Q: What does ωB97M-V/SMD//B3LYP-D4 with no outer waters and a literature proton hydration energy give for the aqueous half-reaction [WO2F2(OH)(H2O)]⁻ + e⁻ ⇌ [WOF2(OH)3]²⁻ (remark: this method missed its lab check; the method's mean absolute error on like measurements is 0.49 V)?
A: The standard potential E° vs. SHE is -1.01 V.

Task: estimate the ωB97M-V/SMD//B3LYP-D4 with 12 explicit outer waters result for the 1e⁻/1H⁺ reduction of [TiOF(OH)₃]²⁻ to [TiF(OH)₄]²⁻ in water (remark: the method's mean absolute error on like measurements is 0.19 V).
Answer: standard potential E° vs. SHE -0.50 V

Q: What does r2SCAN-D4/SMD//B3LYP-D4 with 12 explicit outer waters give for the 1e⁻/1H⁺ reduction of [WO₂F₄]²⁻ to [WOF₄(OH)]²⁻ in water (remark: the method's mean absolute error on like measurements is 0.30 V)?
A: The standard potential E° vs. SHE is -0.70 V.

Q: What does ωB97M-V/SMD//B3LYP-D4 with 12 explicit outer waters give for the aqueous [TiF(H₂O)₅]³⁺/²⁺ couple (remark: the method's mean absolute error on like measurements is 0.19 V)?
A: The standard potential E° vs. SHE is 0.95 V.

Task: estimate the PBE0-D3(BJ)/SMD//B3LYP-D4 with no outer waters and a literature proton hydration energy result for the aqueous half-reaction [TiOCl2(OH)(H2O)2]⁻ + e⁻ ⇌ [TiCl2(OH)3(H2O)]²⁻ (remark: the same calculation in ωB97M-V/SMD missed its lab check; the method's mean absolute error on like measurements is 0.38 V).
Answer: standard potential E° vs. SHE -1.10 V

Q: What does ωB97M-V/C-PCM//B3LYP-D4 with no outer waters and a literature proton hydration energy give for the redox pair [TiF₃(H₂O)₃]⁺/[TiF₃(H₂O)₃]⁰ (aqueous, n = 1) (remark: the same calculation in ωB97M-V/SMD missed its lab check)?
A: The standard potential E° vs. SHE is 0.56 V.

Task: estimate the ωB97M-V/C-PCM//B3LYP-D4 with no outer waters and a literature proton hydration energy result for the one-electron reduction of aqueous [WOCl(OH)₂(H₂O)₂] to [WCl(OH)₄(H₂O)]⁻ (remark: the same calculation in ωB97M-V/SMD missed its lab check).
Answer: standard potential E° vs. SHE -0.86 V

Q: What does r2SCAN-D4/SMD//B3LYP-D4 with 12 explicit outer waters give for the aqueous reduction half-cell reaction [TiF₂(OH)₂(H₂O)₂] + H⁺ + e⁻ ⇌ [TiF₂(OH)(H₂O)₃] (remark: the method's mean absolute error on like measurements is 0.30 V)?
A: The standard potential E° vs. SHE is -0.65 V.

Task: estimate the ωB97M-V/SMD//B3LYP-D4 with no outer waters result for the aqueous half-reaction [WOCl(OH)₃(H₂O)]⁻ + H⁺ + e⁻ → [WCl(OH)₄(H₂O)]⁻ (remark: this method missed its lab check; the method's mean absolute error on like measurements is 0.49 V).
Answer: standard potential E° vs. SHE -0.84 V

Q: What does r2SCAN-D4/SMD//B3LYP-D4 with no outer waters and a literature proton hydration energy give for the aqueous half-reaction [Ce(C6H5O7)(H2O)5]⁺ + H2O + e⁻ ⇌ [Ce(C6H5O7)(H2O)6] (ligand, in any protonation state: citrate) (remark: the same calculation in ωB97M-V/SMD missed its lab check; the method's mean absolute error on like measurements is 0.26 V; Ce's f orbital was held fixed, which can move it by several kJ/mol)?
A: The standard potential E° vs. SHE is 0.39 V.

Task: estimate the r2SCAN-D4/SMD//B3LYP-D4 with no outer waters result for the aqueous reduction half-cell reaction [TiCl₃(OH)(H₂O)₂] + H⁺ + e⁻ ⇌ [TiCl₃(H₂O)₃] (remark: the same calculation in ωB97M-V/SMD missed its lab check; the method's mean absolute error on like measurements is 0.26 V).
Answer: standard potential E° vs. SHE -0.28 V

Q: What does PBE0-D3(BJ)/SMD//B3LYP-D4 with no outer waters give for the half-reaction [Sn(C₆H₄O₂)(OH)₃(H₂O)]⁻(aq) + 2 H⁺(aq) + 2 e⁻ → [Sn(C₆H₄O₂)(OH)]⁻(aq) + 3 H₂O (ligand, in any protonation state: catecholate) (remark: the same calculation in ωB97M-V/SMD missed its lab check; the method's mean absolute error on like measurements is 0.38 V)?
A: The standard potential E° vs. SHE is 0.30 V.

Task: estimate the r2SCAN-D4/SMD//B3LYP-D4 with no outer waters and a literature proton hydration energy result for the aqueous [PtCl₂(OH)₂(H₂O)₂]/[PtCl₂(OH)₂]²⁻ couple, [PtCl₂(OH)₂(H₂O)₂] + 2 e⁻ ⇌ [PtCl₂(OH)₂]²⁻ + 2 H₂O (remark: the same calculation in ωB97M-V/SMD missed its lab check; the method's mean absolute error on like measurements is 0.26 V).
Answer: standard potential E° vs. SHE 0.47 V

Q: What does PBE0-D3(BJ)/SMD//B3LYP-D4 with 12 explicit outer waters give for the aqueous [TiOCl₃(H₂O)₂]⁻/[TiCl₃(OH)₂(H₂O)]²⁻ couple (remark: the method's mean absolute error on like measurements is 0.19 V)?
A: The standard potential E° vs. SHE is -0.27 V.

Q: What does r2SCAN-D4/SMD//B3LYP-D4 with no outer waters and a literature proton hydration energy give for [Ru(HO₂)₂(H₂O)₄]²⁺(aq) + e⁻ ⇌ [Ru(HO₂)₂(H₂O)₄]⁺(aq) (ligand, in any protonation state: peroxide) (remark: the same calculation in ωB97M-V/SMD missed its lab check; the method's mean absolute error on like measurements is 0.26 V; a ligand is largely a radical, so the oxidation state is only formal)?
A: The standard potential E° vs. SHE is 1.00 V.

Q: What does ωB97M-V/SMD//B3LYP-D4 with 12 explicit outer waters give for the aqueous [WOCl₂(OH)₂(H₂O)]⁻/[WCl₂(OH)₄]²⁻ couple (remark: the method's mean absolute error on like measurements is 0.19 V)?
A: The standard potential E° vs. SHE is -0.77 V.